Calculated properties

* Cu2MgSiS4 in Pmn21: r²SCAN+rVV10 density 3.46 g/cm³, energy above competing phases 9 meV/atom, cohesive energy 4.25 eV/atom; vs expt.: density 3.392 g/cm³ (orthorhombic, from X-ray cell)
* Ba₃ZnO₄ in R3̄c: r²SCAN+rVV10 density 6.12 g/cm³, energy above competing phases 29 meV/atom, cohesive energy 5.04 eV/atom
* MgRh6Si3Sb in P-6m2: r2SCAN meta-GGA density 8.58 g/cm³, energy above competing phases 69 meV/atom, cohesive energy 5.35 eV/atom, states at Fermi level 0.29 per eV per atom
* Co3Pd4 in I4/mmm: r2SCAN meta-GGA density 10.73 g/cm³, energy above competing phases 21 meV/atom, cohesive energy 4.37 eV/atom, states at Fermi level 0.88 per eV per atom
* Ba₄Sc₃O₁₀ in I4/mmm: r2SCAN meta-GGA density 5.35 g/cm³, energy above competing phases 91 meV/atom, cohesive energy 5.89 eV/atom, states at Fermi level 0.64 per eV per atom
* Pd₂Be in I4/mmm: DFT (PBEsol) density 10.12 g/cm³, energy above competing phases -13 meV/atom, states at Fermi level 0.34 per eV per atom
* RbNb₄O₆ in P4/mmm: r2SCAN meta-GGA density 6.38 g/cm³, energy above competing phases -14 meV/atom, cohesive energy 6.42 eV/atom, states at Fermi level 0.27 per eV per atom
* scandium monobromide in R3̄m: r²SCAN+rVV10 density 4.03 g/cm³, energy above competing phases 23 meV/atom, cohesive energy 4.18 eV/atom, states at Fermi level 0.55 per eV per atom